Within r2SCAN-L, HfMo₂N in Cmmm is found to have an electronic DOS in a window of about ±0.2 eV centered on the Fermi energy of 0.771 states/eV per atom and a Fermi velocity averaged over the Fermi surface of 3.486 10⁵ m/s.